[r2SCAN] TaLuN2O (Ima2): polycrystalline transverse sound velocity = 3.178 km/s, θD from the mean sound velocity = 459.8 K
[LDA] NbTi3N (Pm-3m): average DOS within approximately ±0.4 eV of the Fermi level = 0.719 states/eV per atom
[HSE06+D3(BJ)] MoWReS5Te (Cm): average DOS within approximately ±0.4 eV of the Fermi level = 0.241 states/eV per atom, formation energy referenced to the Cm phases of Mo2ReS5Te and W2ReS5Te = -8.646 meV per atom
[PBEsol] Ga5As4Sb (I-4m2) (remark: without LO-TO splitting): highest phonon wavenumber at q = 0 (without LO–TO splitting) = 267 1/cm